Computed values

LDA gives NiCoSi2 (P4/mmm, no. 123) a heat of formation of -0.49 eV atom⁻¹.